Computed values

When an ordered monolayer of the phosphonic acid C6H7O3P (R-PO(OH)2 → RPO3* + H2, R = phenyl) on clean Cu(111) (3.64 molecules per nm², 1 per cell) is calculated with BEEF-vdW on rev-vdW-DF2 geometries (remark: not checked against measurements), the monolayer formation energy per molecule from the uncoated substrate and the vapor (negative values favorable) is -0.12 eV and the bare-surface work function Φ_0 is 4.98 eV. When an ordered monolayer of the thiol C11H22S (R-SH → RS* + ½ H2, R = undec-10-enyl) on bare Mo(110) (4.77 molecules per nm², 1 per cell) is calculated with r2SCAN+rVV10 on rev-vdW-DF2 geometries (remark: not checked against measurements), the monolayer formation energy per molecule from the uncoated substrate and the vapor (negative values favorable) is -3.51 eV and the bare-surface work function Φ_0 is 4.76 eV. When an ordered monolayer of the sulfonic acid C12H26O3S (R-SO3H → RSO3* + H*, R = dodecyl, H* on a surface anion) on bare (0001) surface of α-Al2O3 (3.41 molecules per nm², 2 per cell) is calculated with BEEF-vdW on rev-vdW-DF2 geometries (remark: not checked against measurements), the monolayer formation energy per molecule from the uncoated substrate and the vapor (negative values favorable) is -3.56 eV. When an ordered monolayer of the phosphonic acid C12H11O3P (R-PO(OH)2 → RPO3H* + ½ H2, R = biphenyl-4-yl) on clean Ru(0001) (3.17 molecules per nm², 1 per cell) is calculated with BEEF-vdW on rev-vdW-DF2 geometries (remark: not checked against measurements), the monolayer formation energy per molecule from the uncoated substrate and the vapor (negative values favorable) is -2.05 eV and the bare-surface work function Φ_0 is 5.23 eV. When an ordered monolayer of the thiol C11H24OS (R-SH → RS* + ½ H2, R = 11-hydroxyundecyl) on clean TiN(100) surface (4.48 molecules per nm², 2 per cell) is calculated with r2SCAN+rVV10 on rev-vdW-DF2 geometries (remark: not checked against measurements), the monolayer formation energy per molecule from the uncoated substrate and the vapor (negative values favorable) is -2.33 eV and the bare-surface work function Φ_0 is 2.78 eV. When an ordered monolayer of the amine C12H27N (R-NH2 → RNH2*, R = dodecyl) on bare W(110) (3.54 molecules per nm², 1 per cell) is calculated with optB88-vdW on rev-vdW-DF2 geometries (remark: not checked against measurements), the monolayer formation energy per molecule from the uncoated substrate and the vapor (negative values favorable) is -2.55 eV. We ran optB88-vdW on rev-vdW-DF2 geometries on an ordered monolayer of the phosphonic acid C11H25O3P (R-PO(OH)2 → RPO3H* + H*, R = undecyl, H* on a surface anion) on clean monoclinic HfO2(-111) (2.29 molecules per nm², 1 per cell) (remark: not checked against measurements; protons moved, so the layer isn't quite the equation's product) and found that its monolayer formation energy per molecule from the uncoated substrate and the vapor (negative values favorable) is -4.75 eV. We ran rev-vdW-DF2 on an ordered monolayer of the phosphonic acid C12H27O3P (R-PO(OH)2 → RPO3H* + H*, R = dodecyl, H* on a surface anion) on bare rutile TiO2(110) (2.61 molecules per nm², 1 per cell) (remark: not checked against measurements; sensitive to the slab's thickness) and found that its monolayer formation energy per molecule from the uncoated substrate and the vapor (negative values favorable) is -3.48 eV and its reaction energy per unit area relative to the uncoated surface and gas-phase molecules (negative = favorable) is -9.1 eV/nm².